B substitution for Si at the (101) TB in MnP-type NiSi, optimal segregation site, A = 1.01 nm² per solute atom by r²SCAN → shortest B–Ni interatomic distance involving the solute 2.07 Å, shortest B–Si interatomic distance involving the solute 2.54 Å, Bader charge of the B solute -0.19 e, Voronoi volume of the B solute 10.5 Å3